DFT results

When F6KP (No. 225) is calculated with DFT-PBEsol, the low-frequency dielectric constant is 3.1.

When BaAuSi3 (I4mm) is calculated with DFT-r2SCAN, the formation energy from the elements is -0.38 eV per atom.

When BeSe (No. 136) is calculated with DFT-PBEsol, the low-frequency dielectric constant is 7.6.

When CoSe2V6 (No. 189) is calculated with DFT-r2SCAN, the D_calc is 7.164 g/cm3, the mean nearest-neighbour (NN) spacing is 2.438 Å, the cell length a is 6.488 Å, the lattice parameter c is 3.322 Å and the mean distance between the V site and its first-shell neighbors is 2.690 Å.